Simulation summary

Task: estimate the rev-vdW-DF2 result for an ordered monolayer of the sulfonic acid C8H18O3S (R-SO3H → RSO3* + ½ H2, R = octyl) on clean Au(111) single-crystal surface (4.58 molecules per nm², 1 per cell) (remark: this kind of calculation missed its lab check; such tilts were far too large; without the herringbone reconstruction).
Answer: chain tilt with respect to the substrate normal 38 degrees